{"formula": "wurtzite AlN", "sg": "P63mc", "case": "Hf on Al's site next to a vacancy of N, charge -1, spin 1/2, about C1 symmetry, nucleus: Al with 4 N at 1.87 to 1.90 Å, 5.3 Å from the atom with the most spin", "xc": "HSE06 hybrid DFT", "remark": "the isotropic part lacks core polarization", "isotropic component of the aluminum-27 hyperfine interaction [MHz]": 28.5, "²⁷Al dipolar hyperfine coupling b (A∥ = a_iso + 2b) [MHz]": 1.77}
{"formula": "sapphire (Al2O3)", "case": "point defect Au_Al, charge 0, spin 1, about C3 symmetry, nucleus: Al with 6 O at 1.82 to 1.99 Å, 3.25 Å from the atom with the most spin, mean of 3 alike", "xc": "PBEsol on HSE06 geometries", "remark": "the isotropic part lacks core polarization", "isotropic component of the aluminum-27 hyperfine interaction [MHz]": -1.85, "²⁷Al dipolar hyperfine coupling b (A∥ = a_iso + 2b) [MHz]": 0.37}